First-principles data

H_i-V_Ge in rutile GeO2 (charge -2, spin 1/2, about Cs symmetry, nucleus: Ge with 6 O at 1.78 to 1.95 Å, 3.37 Å from the atom with the most spin, mean of 2 alike) was studied in r2SCAN on HSE06 geometries, where its e²qQ/h of ⁷³Ge equals 41.6 MHz and its ∫(ρ↑ − ρ↓) dV over the atom's Voronoi cell equals -0.001 electrons.